We ran r2SCAN on a C dangling bond (backed by three Si, a C adatom on the hollow site) near the interface of SiO2 on the polar faces of 4H-SiC (model 4) (0.4 Å into the amorphous SiO$_2$ from interface 1, the Si face (0001) of 4H-SiC against SiO$_2$) (remark: one site in one model; the same calculation in HSE06 missed its lab check) and found that its position of the 0/-1 charge transition level relative to the valence-band maximum of 4H-SiC is 1.69 eV.